First-principles data

When WHf₃N₆ (Cmc2₁) is calculated with DFT-r2SCAN, the net magnetization is 0.00 μ_B/atom. When tristrontium tungstate (P2₁/c) is calculated with DFT-r2SCAN, the κL along the highest-κ direction at 300 K (r2SCAN, BTE) is 1.87 W/(m·K). When a Ca₅GeSi₂(001) slab (I4/mcm) is calculated with DFT-r2SCAN, the surface energy σ is 0.91 J/m2. We ran r2SCAN+rVV10 on wurtzite gallium nitride and found that its maximum thickness-mode coupling k_t² for longitudinal bulk acoustic waves is 1.7 %, its d33,max is 2.7 pC/N, its piezoelectric coefficient e33 along the direction of its maximum is 0.81 C/m², its maximum effective transverse piezoelectric coefficient e31,f is 0.65 C/m², its piezoelectric voltage coefficient g33 along the direction of its maximum is 28.2 mV m/N and its (e31,f²/ε)_max is 4.5 GPa. When triclinic ruthenium tetraphosphide is calculated with r2SCAN+rVV10, the bulk modulus B0 is 161 GPa. When AgCd (Pm-3m) is calculated with DFT-r2SCAN, the shear modulus μ is 20 GPa and the elastic modulus is 55 GPa. We ran r2SCAN with the coupling to phonons on Rh₇Nb (Fm3̄m) and found that its γ (r2SCAN, with SOC correction if any) is 23.65 mJ/(mol K²). When ordered Cd₀.₂₅Zn₀.₇₅O (P3m1) is calculated with DFT-r2SCAN, the κ_lat along the a axis at 300 K from the phonon Boltzmann equation in r2SCAN is 15.49 W/(m·K), the κL along b at 300 K (r2SCAN, phonon BTE) is 15.49 W/(m·K), the phonon thermal conductivity along the c axis at 300 K from r2SCAN Boltzmann transport calculations is 6.96 W/(m·K), the phonon mean free path at 50% cumulative lattice thermal conductivity at 300 K (BTE, r2SCAN) is 31.0 nm, the average LTC at 300 K excluding isotope scattering, from r2SCAN Boltzmann transport calculations is 13.42 W/(m·K) and the four-phonon scattering rate of heat-carrying phonons normalized to their total rate at 300 K (Boltzmann equation, r2SCAN functional) is 15.0 %.